DFT results

Ni5AlPb2 (I4/mmm) | r2SCAN (remark: the magnetic order is undecided) | highest magnetic moment on any atom 0.46 μ_B | magnetization 0.00 T | unsigned degree of spin polarisation at E_F 0.00 % | energy advantage of parallel spin alignment over the best alternative arrangement -0.9 meV per magnetic atom
Ti2Te3S (C2/m) | r²SCAN+rVV10 | ρ 5.48 g/cm³ | decomposition energy (negative if stable) 22 meV atom⁻¹ | cohesive energy (E_coh) 4.40 eV atom⁻¹ | density of states at the Fermi energy 0.37 per eV per atom
Ag2CrVSe4 (Cm) | r²SCAN+rVV10 | calculated energy gap 0.50 eV
PdAg3 (I4/mmm) | r2SCAN | ρ 10.76 g/cm³ | decomposition energy (negative if stable) 0 meV atom⁻¹ | cohesive energy (E_coh) 3.25 eV atom⁻¹ | density of states at the Fermi energy 0.26 per eV per atom